First-principles data

We ran r²SCAN on Cu8O7 in I-4m2 and found that its computed VBM-to-CBM gap of the insulating spin channel is 0.63 eV.
We ran r2SCAN+U on triclinic Cu$_2$CrTi$_3$(PO$_4$)$_6$ in P1 and found that its computed VBM-to-CBM gap of the insulating spin channel is 2.86 eV.
When Cs3Mn2I8 in R-3m is calculated with r2SCAN+U+rVV10, the computed VBM-to-CBM gap of the insulating spin channel is 3.87 eV.
We ran r2SCAN+U on cubic Cs$_3$Pu$_4$Br$_{12}$ in Im$\bar{3}$ and found that its computed VBM-to-CBM gap of the insulating spin channel is 5.33 eV.
When monoclinic Na$_3$PaTi$_2$Te$_6$ in C2/m is calculated with r2SCAN+rVV10, the computed VBM-to-CBM gap of the insulating spin channel is 1.46 eV.
We ran r2SCAN+rVV10 on rhombohedral K$_4$LiPa$_3$S$_8$ in R$\bar{3}$m and found that its computed VBM-to-CBM gap of the insulating spin channel is 3.02 eV.
When tetragonal Sr$_3$Mn$_2$O$_5$Cl$_2$ in I4/mmm is calculated with r2SCAN+U, the computed VBM-to-CBM gap of the insulating spin channel is 3.86 eV.
We ran r2SCAN+rVV10 on monoclinic K$_3$U$_2$PuS$_6$ in C2/m and found that its computed VBM-to-CBM gap of the insulating spin channel is 3.35 eV.
We ran r2SCAN+U on cubic LiAc$_2$MnO$_6$ in Fm$\bar{3}$m and found that its computed VBM-to-CBM gap of the insulating spin channel is 3.67 eV.
When trigonal Ce$_2$ONS in P3m1 is calculated with r²SCAN, the computed VBM-to-CBM gap of the insulating spin channel is 2.21 eV.
We ran r2SCAN+rVV10 on RaAgAmSe3 in Cmcm and found that its computed VBM-to-CBM gap of the insulating spin channel is 2.35 eV.
When rhombohedral Y$_3$Mn$_3$S$_8$ in R$\bar{3}$m is calculated with r²SCAN, the computed VBM-to-CBM gap of the insulating spin channel is 2.38 eV.